Simulation summary

Formula	Symmetry	System	Method	Remark	Energy barrier to diffusion parallel to the (100) plane uncorrected for zero-point vibrations [eV]	E<sub>m</sub> in the (100) plane (incl. r2SCAN ZPE) [eV]
dinickel silicide	Pnma	interstitial hydrogen (H<sub>i</sub>) diffusion	PBEsol on rescaled r2SCAN geometries	not checked against measurements; reaching this path from the most stable site may cost more	0.51	0.54